TaAlCo4 (No. 216)
functional: PET-OMat-S (machine-learned potential)
bulk modulus: 210 GPa

Ta4Pd3Pt3 (No. 65)
functional: MACE-MPA-0 (machine-learned potential)
bulk modulus: 212 GPa

BiSb3S4Te2 (No. 8)
functional: r²SCAN+D3(BJ)
bulk modulus: 29 GPa

InPS3Se (No. 1)
functional: GGA-PBEsol
bulk modulus: 20 GPa

Rh2PdGa (No. 139)
functional: PET-MAD-S 1.6 (machine-learned potential)
bulk modulus: 196 GPa

YScAg2Ge2 (No. 156)
functional: GGA-PBEsol
bulk modulus: 96 GPa

KSnClI2 (No. 11)
functional: rVV10
bulk modulus: 16 GPa

RbK2LaBr6 (No. 146)
functional: GGA-PBEsol
bulk modulus: 12 GPa

CsB2NbO6 (No. 166)
functional: N12
bulk modulus: 59 GPa

HfTi2Pt4Bi4 (I-42m)
functional: GGA-PBEsol
bulk modulus: 116 GPa

V3Mo (No. 71)
functional: PET-OMAD-S (machine-learned potential)
bulk modulus: 186 GPa

Zr2InGa (P4/mmm)
functional: HSE06 hybrid DFT
bulk modulus: 107 GPa

TaPd6Al (No. 123)
functional: GGA-PBEsol
bulk modulus: 212 GPa

CuAgHgSiTe4 (I-4)
functional: PET-OMAD-S (machine-learned potential)
bulk modulus: 49 GPa

TiPtGe (P-6m2)
functional: GGA-PBEsol
bulk modulus: 186 GPa

BeSeO4 (No. 82)
functional: GGA-PBEsol
bulk modulus: 30 GPa

Sr2CdPAs (No. 11)
functional: GGA-PBEsol
bulk modulus: 45 GPa

NaAlS2 (No. 160)
functional: GGA-PBEsol
bulk modulus: 63 GPa

Rb2NaKH4 (No. 65)
functional: BEEF-vdW
bulk modulus: 12 GPa

NaBTiO4 (I-4)
functional: GGA-PBEsol
bulk modulus: 60 GPa

FrRb2Ag3Sb2 (No. 166)
functional: GGA-PBEsol
bulk modulus: 20 GPa

Ta3In (No. 123)
functional: HSE06 hybrid DFT
bulk modulus: 171 GPa

In5Ga2N7 (No. 119)
functional: GGA-PBEsol
bulk modulus: 147 GPa

Zn2PbSiSbP3 (No. 1)
functional: PET-MAD-S 1.6 (machine-learned potential)
bulk modulus: 64 GPa